Ba2Zn4AlGe3 [P-4m2] was studied in r2SCAN meta-GGA, where its mean Bader atomic volume of barium equals 25.5 Å³, its mean Bader atomic volume of zinc equals 18.1 Å³, its mean Bader atomic volume of aluminum equals 18.3 Å³ and its mean Bader atomic volume of germanium equals 24.9 Å³.
Ag₂HgGeTe₂Se₂ [Fmm2] was studied in r2SCAN+rVV10, where its D(E_F) equals 0.013 per eV per atom.
AgCdInSe3 [Cm] was studied in r2SCAN+rVV10, where its energy separation between the two highest valence bands equals 0.32 eV.
Ba₂Sr₃In₄ [P-3m1] was studied in r2SCAN meta-GGA, where its closest In–In contact distance equals 2.95 Å, its distance between the nearest strontium and indium atoms equals 3.41 Å and its distance between the nearest barium and indium atoms equals 3.48 Å.
BaSiN2 [Cmce] was studied in r2SCAN meta-GGA, where its mean Bader atomic volume of barium equals 23.6 Å³, its mean Bader atomic volume of silicon equals 3.3 Å³ and its mean Bader atomic volume of nitrogen equals 17.0 Å³.
Ba₃MgRh₂O₉ [P6₃/mmc] was studied in r2SCAN meta-GGA, where its volume dependence of the magnetic moment, ∂ln m/∂ln V equals 0.18 and its bulk modulus B equals 116 GPa.
Within HSE06 hybrid DFT, C10H8Br2Cl2CuN2 [P21/c] is found to have a largest unsigned sphere-projected magnetic moment among copper sites of 0.68 Bohr magnetons.
Bi₆NpO₁₂ [R-3] was studied in r2SCAN+U, where its distance between the nearest neptunium and oxygen atoms equals 2.07 Å and its distance between the nearest bismuth and oxygen atoms equals 2.15 Å.
Ti₁₀GeBi₆ [P-31m] was studied in r2SCAN meta-GGA, where its atomic volume equals 19.7 Å^3/atom.
YAu2Al5 [Immm] was studied in r2SCAN meta-GGA, where its interband imaginary permittivity ε″ at 3 eV equals 18 and its interband imaginary permittivity ε″ at 5 eV equals 5.6.
Within r2SCAN meta-GGA, Y₂Ir₃Al₉ [Cmcm] is found to have a lightness in the CIE L*a*b* color space of 74, a colour parameter a* of -3, a CIELAB yellow-blue coordinate b* of -1 and a metric chroma C*_ab of 3.
Li2GaBO4 [I-4] was studied in r2SCAN meta-GGA, where its electron effective mass equals 0.56 m0.
Within r2SCAN+rVV10, C12H11NO6 [P-1] is found to have a C 2p electron count per atom (filled states) of 2.6, a C 2p-band center vs. VBM (occupied states) of -4.68 eV, a H 1s electron count per atom (filled states) of 0.7, a H 1s-band center vs. VBM (occupied states) of -5.06 eV, an O 2p electron count per atom (filled states) of 4.4 and an O 2p-band center vs. VBM (occupied states) of -3.47 eV.
Mn₄AuAlC₂ [P-6m2] was studied in r2SCAN meta-GGA, where its mean Bader effective charge Q_B of Mn equals 0.78 e, its mean Bader effective charge Q_B of Au equals -0.64 e, its mean Bader effective charge Q_B of Al equals 0.30 e and its mean Bader effective charge Q_B of C equals -1.38 e.
Fe₂GaSi [P4/mmm] was studied in r2SCAN + spin-orbit coupling, where its m_orb(Fe) for M ∥ c equals 0.007 Bohr magnetons and its local orbital moment on Fe for spin quantisation along the a axis equals 0.008 Bohr magnetons.
ordered Hf₀.₂₅Zr₀.₇₅C [Pm-3m] was studied in r2SCAN meta-GGA, where its shear modulus equals 177 GPa, its Young's modulus equals 425 GPa, its Poisson's ratio equals 0.20, its ρ_calc equals 8.03 g/cm³, its bulk modulus B equals 234 GPa and its A^U equals 0.01.
Sr₃Pd₄Sn₂As₂ [P-3m1] was studied in r2SCAN meta-GGA, where its absorption cross section per unit volume of a small sphere in water from 400 to 700 nm equals 24 μm²/μm³ and its absorption cross section per unit volume of a small sphere in water from 700 to 1350 nm equals 7.6 μm²/μm³.
Within r2SCAN+rVV10, KInAl₂Cl₈ [R-3] is found to have a V_zz at the K nucleus of -1.41 ×10²¹ V/m², a η_Q(K) of 0.00, a modulus of the potassium nuclear quadrupole coupling e²Qq/h of 2.06 MHz, a highest K NQR frequency of 1.03 MHz, a V_zz at the In nucleus of 0.67 ×10²¹ V/m² and a η_Q(In) of 0.00.
Within r2SCAN meta-GGA, La2W2Si2C [C2/m] is found to have a plasma energy ħω_p of 2.32 eV, a root mean square (RMS) electron velocity on the Fermi surface of 4.08 ×10⁵ m/s, a product of electrical resistivity ρ and carrier mean free path λ of 39.9 ×10⁻¹⁶ Ω m², an ω_p,min of 2.13 eV, a maximum plasma frequency of 2.54 eV and a product of resistivity and electron mean free path along the most favourable axis of 33.7 ×10⁻¹⁶ Ω m².
Within r2SCAN meta-GGA, V2Cr4Ge3C3 [C2/c] is found to have an E_form of -0.20 eV atom⁻¹.
CsAg₇S₄ [P4/n] was studied in r2SCAN + spin-orbit coupling, where its spin splitting of the valence band equals 0.00 meV, its valence-band spin-splitting coefficient α equals 0.00 eV Å, its conduction-band spin splitting Δ_c equals 0.00 meV and its linear spin-splitting coefficient of the conduction band equals 0.00 eV Å.
Within r2SCAN meta-GGA, LiRh₄In₃ [I4/mmm] is found to have a Rh 4d electron count per atom (filled states) of 8.5, a DOS-weighted average of E − E_F over occupied Rh 4d states of -1.94 eV, an In 5s electron count per atom (filled states) of 1.0, a DOS-weighted average of E − E_F over occupied In 5s states of -6.32 eV, an In 5p electron count per atom (filled states) of 2.0 and a DOS-weighted average of E − E_F over occupied In 5p states of -3.43 eV.
Within r2SCAN meta-GGA, Ta4FePt [P4/mcc] is found to have a D(E_F) of 0.82 per eV per atom.
Within r2SCAN+U, AgCoPaO4 [Imma] is found to have a hull distance of 156 meV per atom, a ρ_calc of 7.79 g/cm³ and a formation enthalpy with spin-orbit coupling of -2.295 eV atom⁻¹.